At the HSE06 level, Ta₁₀BiSb in C2/m, No. 12 (remark: doubtful: it includes the strain energy of another functional's geometry) shows an energy of mixing from Ta5Bi and Ta5Sb in the Cmmm structure of 2.232 meV/atom.